Simulation summary

When the reaction Mo(CO)6 → Mo(CO)5* + CO at a full inhibitor layer of ethanethiol (bound by EtSH + OH* → C2H5S* + H2O; 4.5 per nm²), less one molecule per cell, on amorphous Al2O3 with 7.2 OH/nm² (1.11 nm² surface unit cell, gas-phase pressure of 10 Pa) is calculated with transition-state theory on optB88-vdW//r2SCAN+rVV10 (remark: not checked against measurements; one patch of a glass that a learned potential made; the slab has a lower form; with estimated vibrations), the log10 of the first-order rate constant for reaction of the adsorbed species, in s⁻¹, at 250 °C is 0.4.
When the reaction O-[C4H12NSi]* + MoO2Cl2 → O-MoOCl2(O[C4H12NSi])* at a full inhibitor layer of bis(dimethylamino)dimethylsilane (bound by SiMe2(NMe2)2 + H* → SiC4H12N* + C2H7N; 0.7 per nm²) on methylated a-SiO2 (SiOCH model) with 2.8 Si-CH3 and 1.4 OH per nm² (1.45 nm² surface unit cell, gas-phase pressure of 10 Pa) is calculated with transition-state theory on rev-vdW-DF2//r2SCAN+rVV10 (remark: not checked against measurements; from a constrained structure, not a true saddle; one patch of a glass that a learned potential made; the slab may have a lower form; with estimated vibrations), the log10 of the first-order rate constant for reaction of the adsorbed species, in s⁻¹, at 400 °C is -0.3.
When the reaction N-H* + MoCp2H2 → N-MoH(C5H5)2* + H2 (MoCp2H2 = bis(cyclopentadienyl)dihydridomolybdenum) at a full inhibitor layer of acetylacetone (enol) (bound by Hacac + NH2* → C5H7O2* + NH3; 3.4 per nm²), less one molecule per cell, on amorphous Si3N4 with 4.3 NH2 and 4.3 NH per nm² (1.16 nm² cell, gas at 10 Pa) is calculated with transition-state theory on rev-vdW-DF2//r2SCAN+rVV10 (remark: not checked against measurements; a spectator ligand has slipped on or left its metal; an unconfirmed saddle; its edge-sharing tetrahedra may be unusually reactive; one patch of a glass that a learned potential made; the slab has a lower form; with estimated vibrations), the log10 of the first-order rate constant for reaction of the adsorbed species, in s⁻¹, at 250 °C is -19.4.
When the reaction [C5H7O2]* + HfCl4 → Cl* + [C5H7O2]HfCl3* at a full inhibitor layer of acetylacetone (enol) (bound by Hacac → C5H7O2* + ½ H2; 2.7 per nm²) on clean W(110) surface (1.48 nm² surface unit cell, gas-phase pressure of 10 Pa) is calculated with transition-state theory on optB88-vdW//r2SCAN+rVV10 (remark: not checked against measurements; a higher saddle may lie on the way; an unconfirmed saddle; with estimated vibrations), the log10 of the first-order rate constant for reaction of the adsorbed species, in s⁻¹, at 250 °C is 1.7.
We ran transition-state theory on rev-vdW-DF2//r2SCAN+rVV10 on the reaction HfCp2Cl2 → Hf(C5H5)2Cl* + Cl* (HfCp2Cl2 = dichlorobis(cyclopentadienyl)hafnium) on amorphous WO3 with 4.1 OH per nm² (a model of tungsten's native oxide) (1.46 nm² cell, gas at 10 Pa) (remark: this method missed its lab check on sticking probabilities; a lower path may exist; one patch of a glass that a learned potential made; with estimated vibrations) and found that its log10 of the first-order rate constant for reaction of the adsorbed species, in s⁻¹, at 250 °C is 8.8.
We ran transition-state theory on optB88-vdW//r2SCAN+rVV10 on the reaction O-[C3H9Si]* + MoCl5 → O-MoCl4* + [C3H9Si]Cl at a full inhibitor layer of (dimethylamino)trimethylsilane (bound by SiMe3(NMe2) + H* → SiC3H9* + C2H7N; 3.9 per nm²), less one molecule per cell, on amorphous Ta2O5 with 4.7 OH/nm² (1.27 nm² surface unit cell, gas-phase pressure of 10 Pa) (remark: not checked against measurements; one patch of a glass that a learned potential made; the slab has a lower form; with estimated vibrations) and found that its log10 of the first-order rate constant for reaction of the adsorbed species, in s⁻¹, at 400 °C is -5.7.
We ran transition-state theory on optB88-vdW//r2SCAN+rVV10 on the reaction SiMe2(NMe2)2 → C6H17N2Si* + H* (by C-H scission, with the H going to the surface's N; SiMe2(NMe2)2 = bis(dimethylamino)dimethylsilane) on TiN (100), bare (1.16 nm² surface unit cell, gas-phase pressure of 10 Pa) (remark: r2SCAN+rVV10 missed its lab check on sticking probabilities; with estimated vibrations) and found that its log10 of the first-order rate constant for reaction of the adsorbed species, in s⁻¹, at 250 °C is -1.6.
We ran transition-state theory on ωB97M-V//r2SCAN+rVV10 on the reaction O-H* + Ru(tmm)(CO)3 → O-Ru(CO)3(tmm·H)* (Ru(tmm)(CO)3 = tricarbonyl(trimethylenemethane)ruthenium) at a full inhibitor layer of acetylacetone (enol) (bound by Hacac + OH* → C5H7O2* + H2O; 3.3 per nm²), less one molecule per cell, on amorphous HfO2 with 6.7 OH/nm² (1.19 nm² surface unit cell, gas-phase pressure of 10 Pa) (remark: not checked against measurements; a higher saddle may lie on the way; an unconfirmed saddle; one patch of a glass that a learned potential made; with estimated vibrations) and found that its log10 of the first-order rate constant for reaction of the adsorbed species, in s⁻¹, at 250 °C is -6.5.
We ran transition-state theory on optB88-vdW//r2SCAN+rVV10 on the reaction MoO2Cl2 → MoO2Cl2* (between the inhibitors) at a full inhibitor layer of ethanol (bound by EtOH → C2H5O* + ½ H2; 5.9 per nm²) on clean Mo(110) surface (1.54 nm² surface unit cell, gas-phase pressure of 10 Pa) (remark: not checked against measurements; from a constrained structure, not a true saddle; the adsorbed precursor is ionized, so this holds only at about one per cell; the inhibitors move aside, over an unknown barrier; the top may be a constrained point on the way into the layer; with estimated vibrations) and found that its log10 of the first-order rate constant for reaction of the adsorbed species, in s⁻¹, at 400 °C is 9.0.
We ran transition-state theory on rev-vdW-DF2//r2SCAN+rVV10 on the reaction Ru(chd)(CO)3 → Ru(chd)(CO)3* (between the inhibitors; Ru(chd)(CO)3 = tricarbonyl(1,3-cyclohexadiene)ruthenium) at a full inhibitor layer of trimethoxy(propyl)silane (bound by Si(nPr)(OMe)3 → SiC6H15O3* + ½ H2; 1.9 per nm²) on clean Ru(0001) surface (1.57 nm² surface unit cell, gas-phase pressure of 10 Pa) (remark: not checked against measurements; from a constrained structure, not a true saddle; the inhibitors move aside, over an unknown barrier; the top may be a constrained point on the way into the layer; with estimated vibrations) and found that its log10 of the first-order rate constant for reaction of the adsorbed species, in s⁻¹, at 250 °C is -2.9.
When the reaction O-[C5H13O2Si]* + Hf(NMe2)4 → O-Hf(NMe2)3* + [C5H13O2Si]NMe2* (Hf(NMe2)4 = tetrakis(dimethylamido)hafnium) at a full inhibitor layer of trimethoxy(propyl)silane (bound by Si(nPr)(OMe)3 + H* → SiC5H13O2* + CH4O; 2.3 per nm²), less one molecule per cell, on hydroxylated monoclinic ZrO2(-111), with 4.5 bridging OH per nm² (1.33 nm² cell, gas at 10 Pa) is calculated with transition-state theory on rev-vdW-DF2//r2SCAN+rVV10 (remark: not checked against measurements; from a constrained structure, not a true saddle; the true top may be higher; with estimated vibrations), the log10 of the first-order rate constant for reaction of the adsorbed species, in s⁻¹, at 250 °C is -9.8.
When the reaction O-H* + Ru(tmm)(CO)3 → O-Ru(CO)3(tmm·H)* (Ru(tmm)(CO)3 = tricarbonyl(trimethylenemethane)ruthenium) at a full inhibitor layer of 3-hexyne (bound by hexyne + H* → C6H11*; 2.8 per nm²) on Cu2O(100) with 5.6 bridging OH/nm² (model of native copper oxide) (1.43 nm² surface unit cell, gas-phase pressure of 10 Pa) is calculated with transition-state theory on rev-vdW-DF2//r2SCAN+rVV10 (remark: not checked against measurements; with estimated vibrations), the log10 of the first-order rate constant for reaction of the adsorbed species, in s⁻¹, at 250 °C is -16.4.
When the reaction [C4H9S]* + Zr(NMe2)4 → NMe2* + [C4H9S]Zr(NMe2)3* (Zr(NMe2)4 = tetrakis(dimethylamido)zirconium) at a full inhibitor layer of butanethiol (bound by BuSH → C4H9S* + ½ H2; 6.1 per nm²) on clean Cu(111) surface (1.48 nm² surface unit cell, gas-phase pressure of 10 Pa) is calculated with transition-state theory on optB88-vdW//r2SCAN+rVV10 (remark: not checked against measurements; a higher saddle may lie on the way; a surface atom is drawn up, over an unknown barrier; an inhibitor lifts off the surface, over an unknown barrier; from a constrained structure, not a true saddle; with estimated vibrations), the log10 of the first-order rate constant for reaction of the adsorbed species, in s⁻¹, at 250 °C is -11.4.
We ran transition-state theory on optB88-vdW//r2SCAN+rVV10 on the reaction O-[C3H9Si]* + HfCl4 → O-HfCl3* + [C3H9Si]Cl at a full inhibitor layer of (dimethylamino)trimethylsilane (bound by SiMe3(NMe2) + H* → SiC3H9* + C2H7N; 2.7 per nm²) on amorphous MoO3 with 4.1 OH per nm² (a model of molybdenum's native oxide) (1.46 nm² cell, gas at 10 Pa) (remark: not checked against measurements; an unconfirmed saddle; one patch of a glass that a learned potential made; with estimated vibrations) and found that its log10 of the first-order rate constant for reaction of the adsorbed species, in s⁻¹, at 250 °C is -1.6.
We ran transition-state theory on optB88-vdW//r2SCAN+rVV10 on the reaction Hacac → acac* + H* (by O-H scission; Hacac = acetylacetone (enol)) on disordered RuO2 layer on Ru(0001), with 3.8 OH per nm² (a model of ruthenium's native oxide) (1.57 nm² surface unit cell, gas-phase pressure of 10 Pa) (remark: r2SCAN+rVV10 missed its lab check on sticking probabilities; a lower path may exist; its electronic state is in doubt; one patch of a glass that a learned potential made) and found that its log10 of the first-order rate constant for reaction of the adsorbed species, in s⁻¹, at 250 °C is 9.2.